Compound	Space group	Method	Remark	Result
Ni4AuGa3	P4/mmm	r2SCAN meta-GGA	-	color coordinate L* 76; CIE 1976 a* coordinate -1; CIE 1976 b* coordinate 6; C* (CIELAB color) 6
Pt4Ni3B2	C2/m, monoclinic	r2SCAN meta-GGA	-	optical reflectivity R at 450 nm 55 %; optical reflectivity R at 550 nm 59 %; optical reflectivity R at 633 nm 62 %; optical reflectivity R at 650 nm 64 %
Co2Ta3Zr	Fmm2, orthorhombic	r2SCAN meta-GGA	metallic, and in good metals electrons carry most of the heat	Pugh's ratio B/G 3.50; speed of longitudinal sound waves 4.64 km s⁻¹; transverse speed of sound 2.11 km s⁻¹; mean sound velocity v_m 2.38 km s⁻¹; characteristic Debye temperature Θ 282 K; amorphous limit of the lattice thermal conductivity 0.78 W/(m·K)
quadruple perovskite Mn4Cu3YbO12	-	r2SCAN+U	-	free-carrier plasma frequency 1.59 eV; rms band velocity at the Fermi level 1.57 ×10⁵ m/s; ρ_0 × λ 42.2 ×10⁻¹⁶ Ω m²; spin polarization of the current 100 %